Within DFT (PBE), ordered Li₂Se₀.₅S₀.₅ [P4/mmm, tetragonal] is found to have an average high-frequency dielectric constant of 4.122, a n_∞ (orientational average) of 2.030 and an optical anisotropy Δn (n_e − n_o) of 0.000.

BaCaRu₂O₆ [Fm3̄m, cubic] was studied in MACE-MPA-0 (machine-learned potential), where its shear modulus (VRH average) equals 56.33 GPa, its Hill Young's modulus E_H equals 152.0 GPa, its highest Γ-point phonon frequency of the simulation cell equals 644.0 cm⁻¹, its ν (Hill average) equals 0.349, its longitudinal acoustic velocity (polycrystalline average) equals 6.287 km/s and its transverse acoustic velocity v_T in polycrystalline form equals 3.025 km/s.

Within DFT (PBE), the (001) surface of IrTe2 [Pa-3] (6.5 Å film) is found to have a mean nearest-neighbour (NN) spacing of 2.646 angstrom, a slab thickness between the outermost nuclei of 4.969 angstrom and a min. internuclear distance of 2.641 angstrom.

Within DFT (PBE), a Hf dopant on a Sn site (site 3 of 3) in Sn₃S₂Se₄ [P3m1, trigonal] (substituted fraction x = 1/12) is found to have a computed largest eigenvalue gap in the neighborhood of the Fermi level of 0.304 eV and a computed highest occupied to lowest unoccupied eigenvalue gap of 0.304 eV.

Within DFT (PBE), CoNi3Al4 [Im-3m] (remark: doubtful: it includes the strain energy of another functional's geometry) is found to have a mixing enthalpy with respect to Pm3̄m CoAl and Pm3̄m NiAl of 13.63 meV/atom.

ZrScHg₆ [P6̄m2, hexagonal] was studied in DFT (PBEsol), where its N(E) within ~0.4 eV of E_F equals 0.514 states/eV per atom.

Within PBE+D3(BJ), a neutral Sb-on-Te antisite (3-fold site) in ordered Sb₂Se₁.₅Te₁.₅ [P1̄, triclinic] (30 atoms per supercell) is found to have a mean outward relaxation of the nearest neighbours around the defect of -0.111 angstrom and a max. displacement of host atoms of 0.153 angstrom.

Within DFT-LDA, a (111) slab of L12 MgAg₃ [Pm3̄m, cubic] (4.7 Å thick film) (remark: doubtful: it includes the strain energy of another functional's geometry) is found to have a specific surface energy of 1.09 J m⁻².

Within PW91, a (110) slab of MnFePdNi [P4mm, tetragonal] (5.7 Å thick film) is found to have a magnetic moment per atom of 2.00 Bohr magnetons per atom.

A W dopant on a Nb site in TaNbCN [R3m, rhombohedral] (substituted fraction x = 1/7) was studied in DFT (PBEsol), where its N(E) within ~0.4 eV of E_F equals 0.300 states/eV per atom.

Within DFT (PBEsol), a (010) slab of Sr₃P₄ [Fdd2, orthorhombic] (4.3 Å thick film) is found to have a specific surface energy of 0.61 J m⁻².

Within WC, a (0001) slab of Mn₃Ir [P6₃/mmc, hexagonal] (8.0 Å thick film) (remark: doubtful) is found to have a N(E) within ~0.2 eV of E_F of 1.165 states/eV per atom.